DFT results

formula, case, method, remark, result
elementary step RuH(PF3)* → Ru(PF3)* + H* on the Ru/Si-terminated (110) surface of RuSi in the CsCl structure type, -, harmonic transition-state theory on rev-vdW-DF2, this method missed its lab check on barriers, "log10(k1/s⁻¹), forward step, T = 200 °C 7.3; log10(k1/s⁻¹), forward step, T = 300 °C 8.4; log10(k1/s⁻¹), forward step, T = 400 °C 9.1; log10 of the backward rate constant in site⁻¹ s⁻¹ at 300 °C and unit coverages 12.1"
surface reaction SiHF3_ads → SiHF2_ads + F_ads on single-crystal W(110), -, harmonic transition-state theory on rev-vdW-DF2, this method missed its lab check on barriers; it probably has a faster way to split; the saddle is mainly another motion than the bond's breaking, "log10(k1/s⁻¹), forward step, T = 200 °C 8.8; log10(k1/s⁻¹), forward step, T = 300 °C 9.3; log10(k1/s⁻¹), forward step, T = 400 °C 9.6; log10 of the backward rate constant in site⁻¹ s⁻¹ at 300 °C and unit coverages -0.6; log10 of the fraction of gas-phase collisions with the surface that lead to reaction at 300 °C -4.2"
reaction NbH3(Cp)* → NbH3* + (Cp)* on Si-terminated NbSi2(10-12), -, harmonic transition-state theory on RPBE//rev-vdW-DF2, "the surface itself rearranges; only an estimate, as no saddle converged", "log10(k1/s⁻¹), forward step, T = 200 °C -15.2; log10(k1/s⁻¹), forward step, T = 300 °C -10.2; log10(k1/s⁻¹), forward step, T = 400 °C -6.7; log10 of the backward rate constant in site⁻¹ s⁻¹ at 300 °C and unit coverages 4.3"
elementary step MoBr4* + SiI3* → MoBr3* + SiBrI3* on Si-terminated tetragonal MoSi2(112), -, harmonic transition-state theory on RPBE//rev-vdW-DF2, "close to its periodic image, so may depend on the cell's size; the path may rise further; only an estimate, as no saddle converged", "log10 of the forward rate coefficient in s⁻¹ per surface site at 200 °C, for unit coverages of the reactants -6.7; log10 of the forward rate coefficient in s⁻¹ per surface site at 300 °C, for unit coverages of the reactants -3.3; log10 of the forward rate coefficient in s⁻¹ per surface site at 400 °C, for unit coverages of the reactants -1.0; log10 of the backward rate constant in site⁻¹ s⁻¹ at 300 °C and unit coverages -8.6"
H-elimination step cyclo[C(CHCH)CHCHCHCHCH]* → cyclo[C(CHC)CHCHCHCHCH]* + H* on an Ru(10-11) slab, -, harmonic transition-state theory on RPBE//rev-vdW-DF2, -, "log10(k1/s⁻¹), forward step, T = 200 °C 9.2; log10(k1/s⁻¹), forward step, T = 300 °C 9.9; log10(k1/s⁻¹), forward step, T = 400 °C 10.4; log10 of the backward rate constant in site⁻¹ s⁻¹ at 300 °C and unit coverages 6.2"
reaction MoO(PhEt)* → MoO* + PhEt* on Mo(111), PhEt: ethylbenzene, harmonic transition-state theory on RPBE//rev-vdW-DF2, -, "log10(k1/s⁻¹), forward step, T = 200 °C 4.8; log10(k1/s⁻¹), forward step, T = 300 °C 6.3; log10(k1/s⁻¹), forward step, T = 400 °C 7.3; log10 of the backward rate constant in site⁻¹ s⁻¹ at 300 °C and unit coverages 8.6"
surface reaction CH3CHCHCH2_ads → CH2CHCHCH2_ads + H_ads on single-crystal Rh(211), -, harmonic transition-state theory on r2SCAN+rVV10//rev-vdW-DF2, the same calculation in rev-vdW-DF2 missed its lab check on barriers; the slab's lower magnetic state isn't used, "log10(k1/s⁻¹), forward step, T = 200 °C 11.5; log10(k1/s⁻¹), forward step, T = 300 °C 11.6; log10(k1/s⁻¹), forward step, T = 400 °C 11.8; log10 of the backward rate constant in site⁻¹ s⁻¹ at 300 °C and unit coverages 6.9"
reaction ScCpCl* → ScCl* + (Cp)* on Sc/Si-terminated ScSi(010) (axes c < a < b), -, harmonic transition-state theory on RPBE//rev-vdW-DF2, the program warned about an electronic state; a much lower path may exist, "log10(k1/s⁻¹), forward step, T = 200 °C -2.5; log10(k1/s⁻¹), forward step, T = 300 °C 0.3; log10(k1/s⁻¹), forward step, T = 400 °C 2.3; log10 of the backward rate constant in site⁻¹ s⁻¹ at 300 °C and unit coverages 8.2"